Computed values

| Compound | Case | Method | Remark | Energy on the substitutional site in the interior of Si relative to the main interface site [eV] | ΔE vs. main interface site (Si site, atomic layer 5 of Si) [eV] | Energy at the substitutional site in the second Si atomic layer relative to the main interface site [eV] | Relative energy E_rel on a lattice site in the 1st atomic plane of Si (main interface site taken as zero) [eV] | Energy at the Si site in bulk SiO2 relative to the main interface site [eV] |
|---|---|---|---|---|---|---|---|---|
| Al in place of Si at the interface of SiO2 on Si(110), graded model | 1.59×10¹⁴ per cm² | r²SCAN | a nearly equal site gives another shift; energies inside the insulator are largely the cost of charging the slab; an idealized interface; this method failed its lab check | 0.85 | 0.85 | 0.70 | 0.00 | 1.81 |